{"formula": "tantalum diboride (TaB2)", "sg": "P6/mmm, #191", "case": "rhenium interstitial defect", "xc": "PBEsol on r²SCAN geometries", "remark": "not checked against measurements; it pushes an atom of B off its site", "Re defect formation energy (reference: elemental bulk Re) [eV]": 8.63}
{"formula": "β-Ga2O3", "sg": "C2/m", "case": "Os on Ga's site, charge +2, spin 3/2, on the Ga site with 6 O at a mean 2.00 Å, about Cs symmetry, nucleus: Ga with 6 O at 1.90 to 2.19 Å, 3.17 Å from the atom with the most spin, mean of 2 alike", "xc": "r²SCAN on HSE06 geometries", "remark": "the isotropic part lacks core polarization; in a test radical the isotropic part was over 25% off the all-electron value", "isotropic hf interaction constant a of ⁶⁹Ga [MHz]": 25.6, "b(⁶⁹Ga) (axial hf term, A∥ = a + 2b) [MHz]": 1.29}
{"formula": "silicon carbodiimide nitride (Si2CN4)", "sg": "Aea2, #41", "case": "magnesium replacing carbon", "xc": "HSE06", "remark": "this charge state isn't settled", "shortest Mg–N separation, defect charge +1 [Å]": 2.11, "Δr(Mg) from the lattice site, q = +1 [Å]": 2.45, "shortest Mg–N separation, defect charge -1 [Å]": 1.91, "Δr(Mg) from the lattice site, q = -1 [Å]": 1.55, "shortest Mg–N separation, defect charge -2 [Å]": 1.94, "Δr(Mg) from the lattice site, q = -2 [Å]": 1.22}
{"formula": "clean Ru(0001)", "case": "band of the C-C stretch of CH3 bonded to C (mixed with the rock of CH3 bonded to C; the higher in wavenumber of 2 such; one mode per cell) at the reacting site after the step AlMe2(OiPr) → AlMe(OiPr)* + Me*, 1.0 nm² supercell", "xc": "PBEsol", "remark": "the product may have lower forms", "average length of the stretching bonds [Å]": 1.514}
{"formula": "h-BN", "sg": "P63/mmc", "case": "C on N's site next to O on N's site, at the measured lattice, charge +1, spin 1/2, about Cs symmetry, nucleus: N with 3 B at 1.43 to 1.46 Å, 2.53 Å from the atom with the most spin", "xc": "HSE06", "¹⁴N Fermi contact hyperfine constant [MHz]": 0.78, "¹⁴N dipolar HFCC A_dip (A∥ = A_iso + 2A_dip) [MHz]": 1.43, "¹⁴N nuclear quadrupole coupling constant [MHz]": -0.39, "η": 0.35, "net unpaired spin inside the atomic Voronoi polyhedron [electrons]": 0.027, "spin-up minus spin-down s occupation in the atom's PAW sphere [electrons]": 0.001}
{"formula": "TiTaN2", "sg": "I41/amd, #141", "case": "F bound to the Ti vacancy, F adjacent to 6 N, 2 Ta, 1 Ti", "xc": "r2SCAN", "remark": "the real crystal is probably full of vacancies, unlike this ideal one", "lowest of the three local vibrational mode energies of F (host atoms fixed) [meV]": 34, "ħω_2 of F in the frozen host (ω1 ≤ ω2 ≤ ω3) [meV]": 58, "highest vibrational mode energy ħω of F (host atoms fixed) [meV]": 60}
{"formula": "hexagonal lanthanum oxide", "case": "native oxygen interstitial adjacent to germanium replacing lanthanum, charge 0, spin 1/2, about C1 symmetry, nucleus: O with 1 O at 2.19 Å and 5 La at 2.49 to 2.88 Å, with the most spin", "xc": "HSE06", "remark": "this charge is never the stable one", "¹⁷O principal hyperfine coupling constant (smallest in magnitude) [MHz]": -0.45, "principal component of A(¹⁷O) with the second-largest magnitude [MHz]": -0.63, "¹⁷O A-tensor eigenvalue of largest magnitude [MHz]": -263, "A_iso^core(¹⁷O) [MHz]": 76.7}
{"formula": "Ru(Me-amd)2(CO)2 adsorbed on Al-terminated RuAl(100) precovered with 1.9 CH3CH(CH2)CH3 per nm²", "case": "1.61 nm² cell, Me-amd: N,N'-dimethylacetamidinate", "xc": "rev-vdW-DF2", "adsorbate net charge from Bader charge analysis [e]": -2.12, "ΔΦ_ads [eV]": -0.58, "wavenumber of the stiffest harmonic adsorbate mode [cm⁻¹]": 3056}
{"formula": "clean Ir(111)", "case": "surface Ir atom (bonded to 9 Ir, and to N of the adsorbate; 0.2 Å above the adsorbate-free surface's top heavy atom; one of 2 alike) beside intact adsorbed HfCp(NMe2)3, θ = 0.98 nm⁻²", "xc": "PBEsol ΔSCF on r²SCAN+rVV10 geometries", "remark": "its lab check passed, but had no case like this; partly dissociated, with a bond stretched by over 18%", "Ir 4f7/2 core-level binding energy relative to EF (calibrated against one experimental peak) [eV]": 60.67, "Ir 4f7/2 binding energy shift relative to the substrate peak [eV]": -0.14}
{"formula": "amorphous Si2N2O terminated with 1.7 NH2, 3.4 OH and 3.4 NH per nm²", "case": "O atom (in C2HF3O2; bonded to H and C; accepting an H bond from O) of reacted CF3COOH (inserted into a surface Si-N bond), θ = 0.85 nm⁻²", "xc": "HSE06 ΔSCF on r²SCAN+rVV10 geometries", "remark": "its lab check passed, but had no case like this; one small patch, and a learned potential made the glass; the surface is metastable, as it has a lower form; other products may be lower", "O 1s core ionization energy (relative to the vacuum level of the surface with no adsorbate, calibrated using one experimental peak) [eV]": 538.75, "O 1s binding energy shift relative to the substrate peak [eV]": 2.43}
{"formula": "rutile germanium dioxide", "sg": "P42/mnm, #136", "case": "barium replacing germanium", "xc": "HSE06", "shortest Ba–O separation, defect charge +1 [Å]": 2.13, "Δr(Ba) from the lattice site, q = +1 [Å]": 0.45, "shortest Ba–O separation, defect charge 0 [Å]": 1.97, "Δr(Ba) from the lattice site, q = 0 [Å]": 0.64, "shortest Ba–O separation, defect charge -1 [Å]": 2.14, "Δr(Ba) from the lattice site, q = -1 [Å]": 0.55}
{"formula": "zinc-blende gallium arsenide", "sg": "F-43m, #216", "case": "iron interstitial defect, charge +1, spin 3/2, about C3v symmetry, nucleus: Fe with 4 Ga at 2.56 to 2.62 Å and 6 As at 2.78 to 2.89 Å, part of the defect and with the most spin", "xc": "DD-PBE0 on HSE06 geometries", "net unpaired spin inside the atomic Voronoi polyhedron [electrons]": 2.793}
{"formula": "CH3F adsorbed on Si-terminated ZrSi2(021) (axes c < a < b)", "xc": "r²SCAN+rVV10//rev-vdW-DF2", "remark": "the same calculation in rev-vdW-DF2 missed its lab check on binding energies", "G_ads (harmonic), 10 Pa, 200 °C [eV]": 0.70, "G_ads (harmonic), 10 Pa, 300 °C [eV]": 0.90, "G_ads (harmonic), 10 Pa, 400 °C [eV]": 1.11}
{"formula": "clean (001) facet of m-HfO2", "case": "etch step Br2(g) → Br (on 1 Hf and 1 O) + Br (on 2 Hf), with the surface's Hf-O formed, and Hf-O parted (Br2 breaking its Br-Br bond), surface unit cell of 1.06 nm²", "xc": "r²SCAN+rVV10", "remark": "the saddle covers only a later part of the step; the surface is metastable, as it has a lower form", "Bader charge of the reacting Hf atom in the activated complex [e]": 2.65, "Bader charge of the reacting O atom in the activated complex [e]": -1.03}
{"formula": "gas-phase ion-pair formation e⁻ + SiCl2(NMe2) → SiCl2⁻ + NMe2⁺ (rearranged) + e⁻", "xc": "ωB97M-V//ωB97X-D3(BJ)", "remark": "not checked against measurements", "thermodynamic threshold (T = 0 K) [eV]": 6.79}
{"formula": "Hf substituted at the Ni position in non-crystalline Ni50Zr50", "case": "mean of the per-site values", "xc": "RPBE on r²SCAN geometries", "remark": "not checked against measurements; a learned potential made the glass; only 2 sites gave a value", "substitution energy with bulk Hf and bulk Ni as reference states [eV]": 1.84}